With r²SCAN+rVV10, we obtain for monoclinic Br6Na3Y in P21/c an E_f of -1.9 eV per atom.
With r²SCAN, we obtain for LuTc2 Laves phase an E_f of -0.3 eV per atom.
Calculations on rhombohedral Li4Na in R-3m with PBE yield an E_f of 0.0 eV per atom.
Calculations on tetragonal Hg2Se4Sn in I-4 with r²SCAN+rVV10 yield an E_f of -0.3 eV per atom.